{"compound": "Sn2Mo2S7Se", "space_group": "Pm", "system": "neutral Sn vacancy (next to 6 S), 24-atom cell", "method": "r²SCAN+rVV10", "density of states within about 0.4 eV of the Fermi level [states/eV per atom]": 0.415}
{"compound": "rutile GeO2", "space_group": "P4_2/mnm", "system": "N replacing O, sublattice concentration 1/16", "method": "DFT-PBEsol", "calculated widest gap near the Fermi level [eV]": 0.588, "calculated gap between filled and empty levels [eV]": 0.588, "measured": "undoped GeO2 (rutile, P42/mnm): band gap = 4.68 eV"}
{"compound": "Si2GeO6", "space_group": "C222", "method": "WC", "remark": "doubtful: it includes the strain energy of another functional's geometry", "energy of mixing from SiO2 and GeO2 in the P6222 structure [meV/atom]": 3.384}
{"compound": "Sc3In4GaBAl3N12", "space_group": "P3", "method": "DFT (r2SCAN)", "volume [Å³/atom]": 12.6}
{"compound": "Hf2TiC2O", "space_group": "I4/mmm", "system": "(110) surface plane, slab thickness = 6.8 Å", "method": "WC", "density of states within about 0.2 eV of the Fermi level [states/eV per atom]": 0.308}
{"compound": "ordered MgGe0.5Si0.5N2", "space_group": "Pc", "system": "neutral Si-on-Ge antisite, relative to the pure elements, supercell of 32 atoms", "method": "MACE-MPA-0 (machine-learned potential)", "formation energy [eV]": -2.37}
{"compound": "ordered In0.5Ga0.5S0.25Se0.75", "space_group": "P3m1", "system": "Cd replacing Ga (site 2 of 2), sublattice concentration 1/8", "method": "PBE+D3(BJ)", "lattice constant a [Å]": 3.893, "lattice constant c [Å]": 16.10, "mean distance from the doped site to its 4 nearest neighbours [Å]": 2.655, "change in volume per atom [%]": 0.240}
{"compound": "MoSi2-type HfPd2", "system": "Y replacing Hf, +2.4% equibiaxial strain parallel to (001), Y doping level 20%", "method": "DFT-PBE", "density of states within about 0.4 eV of the Fermi level [states/eV per atom]": 0.600}
{"compound": "Cd4Se3S", "space_group": "P-43m", "method": "PBE+D4", "calculated band gap [eV]": 0.64}
{"compound": "TaNi3", "space_group": "Pmmn", "system": "(100) surface, 6.4 Å film", "method": "DFT (r2SCAN)", "calculated band gap [eV]": 0.00}
{"compound": "alpha-quartz SiO2", "space_group": "P3221", "system": "(0001) surface, 5.4 Å film", "method": "MACE-MPA-0+D3(BJ) (machine-learned potential)", "surface energy [J/m2]": 2.41, "measured": "SiO2 (quartz, P3121): mean surface energy = 0.78 J/m² (powder)"}
{"compound": "CoPt3Ge2Si2", "space_group": "Pm", "system": "neutral Co-on-Si antisite (6-fold site), cell size N_atoms = 32", "method": "DFT-PBEsol", "mean outward shift of the defect site's first shell of neighbours [Å]": 0.075, "largest shift of a host atom [Å]": 0.205}